Computed values

Within PET-OMat-S (machine-learned potential), tetragonal MnIn$_{2}$ (P4/mmm) is found to have a bulk modulus B of 135 GPa.
tetragonal ThCr$_{2}$Ge$_{2}$ (I4/mmm) was studied in MACE-MPA-0 (machine-learned potential), where its bulk modulus B equals 106 GPa.
Within CHGNet 0.3.0 (machine-learned potential), tetragonal La$_{3}$V$_{2}$O$_{7}$ (I4/mmm) (remark: not the ground state) is found to have a bulk modulus B of 141 GPa.
Ti8Ru3Cu5 (P4mm) was studied in r2SCAN, where its bulk modulus B equals 157 GPa.
Within Stillinger-Weber (force field), Cd6S5Se (P31m) is found to have a bulk modulus B of 60 GPa.
Within SevenNet-l3i5+D3(BJ) (machine-learned potential), monoclinic Gd$_{2}$Si$_{2}$O$_{7}$ (gadolinium pyrosilicate) (C2/m) is found to have a bulk modulus B of 134 GPa.
Within SevenNet-l3i5+D3(BJ) (machine-learned potential), In3GaSe3S (R3m) is found to have a bulk modulus B of 31 GPa.
Within PBEsol, tetragonal AlTaN$_{2}$O (P4mm) (pressure: 10 GPa) is found to have a bulk modulus B of 152 GPa.